Calculated properties

At the rev-vdW-DF2//r2SCAN+rVV10 level, the reaction triazole → C2H2N3* + H* (by C-H scission; triazole = 1,2,4-triazole) on Cu(111) (clean surface) (cell footprint 0.88 nm²) (remark: r2SCAN+rVV10 missed its lab check on barriers) shows a reaction barrier from the adsorbed state of 1.21 eV and a transition-state energy referenced to the reactants at infinite separation of 0.45 eV.

According to r2SCAN+rVV10, the reaction HfCpCl3 → Hf(C5H5)Cl2* + Cl* (HfCpCl3 = trichloro(cyclopentadienyl)hafnium) on amorphous Ta2O5 with 4.7 OH per nm² (1.27 nm² cell) (remark: this method missed its lab check on barriers; includes a surface proton's move; one patch of a glass that a learned potential made; the saddle may be that of another motion; the slab has a lower form) has a reaction barrier from the adsorbed state of 1.00 eV.

According to HSE06-D3(BJ)//r2SCAN+rVV10, the ligand transfer F* + SiHCl(CH3)2 → Cl* + SiHF(CH3)2, which hands Cl to a top Al atom (originally bonded to 3 O and 3 F) on fluorinated α-Al2O3(0001), with 15.3 F per nm² (1.37 nm² cell) (remark: r2SCAN+rVV10 missed its lab check on barriers; a surface atom is also pulled from its site) has an energy barrier from the adsorbed state of 2.87 eV, an energy of the TS referenced to the separated reactants of 2.49 eV, a barrier for the reverse step, starting from the adsorbed products of 0.99 eV and an overall barrier height with desorption, max(E_j − E_i) for state j after state i of 2.87 eV.

At the rev-vdW-DF2//r2SCAN+rVV10 level, the etch step (*NH)2(*O)SiF + H2O(g) → (*NH)(*O)SiF(OH) + *NH2 (H2O breaking the Si-N back bond; NH in place of two of the site's O neighbours) on OH-terminated α-cristobalite SiO2(101) (4.9 single silanols/nm²) (simulation cell with a 1.63 nm² cross-section parallel to the surface) (remark: r2SCAN+rVV10 missed its lab check on barriers) shows an energy barrier from the adsorbed state of 1.34 eV, an energy of the TS referenced to the separated reactants of 0.73 eV and a reverse activation barrier relative to an intermediate of 0.76 eV.

According to r2SCAN+rVV10, the reaction O-H* + HfCp2Cl2 → O-Hf(C5H5)2Cl* + HCl (HfCp2Cl2 = dichlorobis(cyclopentadienyl)hafnium) on OH/NH-covered β-Si3N4(0001), with 6.0 OH nm⁻² and 6.0 NH nm⁻² (cell footprint 1.50 nm²) (remark: this method missed its lab check on barriers; the saddle may be that of another motion; the slab has a lower form) has a reaction barrier from the adsorbed state of 0.84 eV and a transition-state energy referenced to the reactants at infinite separation of 0.06 eV.

At the ωB97M-V//r2SCAN+rVV10 level, the etch step (*Si)3SiH + HF(g) → (*Si)2SiHF + *SiH (HF breaking the Si-Si back bond) on Si(111) capped by a monolayer of H, one on each topmost Si (simulation cell with a 1.15 nm² cross-section parallel to the surface) (remark: r2SCAN+rVV10 missed its lab check on barriers) shows an energy barrier from the adsorbed state of 2.06 eV, an energy of the TS referenced to the separated reactants of 1.95 eV and a transition-state energy relative to the final state, E_TS − E_FS of 2.28 eV.

According to HSE06-D3(BJ)//r2SCAN+rVV10, the reaction O-H* + O-Mg(C5H5)* → (O)2Mg* + CpH (later ligand exchange; following O-H* + MgCp2 → O-Mg(C5H5)* + CpH; the grafted Mg is bonded to one O and two OH of the surface) on hydroxylated MgO(111), with 13.1 bridging OH per nm² (0.91 nm² cell) (remark: r2SCAN+rVV10 missed its lab check on barriers; no saddle was found) has a reaction barrier of 2.80 eV.

According to rev-vdW-DF2 on r2SCAN+rVV10 geometries, the reaction Hf-O + H2O → Hf-OH + H-O of one molecule with one Hf-O bond in amorphous HfAl2O5 (at one 2.07 Å bond picked for a low transition state, with the attacked Hf bonded to 7 O, and the leaving O to 2 Al and 1 Hf at angles of 103° and 104° to the bond) (remark: barely checked against measurements; a learned potential made the glass; other bonds change too; probably about 0.2 eV too low, to judge by coupled cluster on molecules; the search is unsure in glasses with a metal; the attacked bond doesn't fully break) has an activation energy E_a from the lowest-energy pre-reaction state at the bond of 0.48 eV.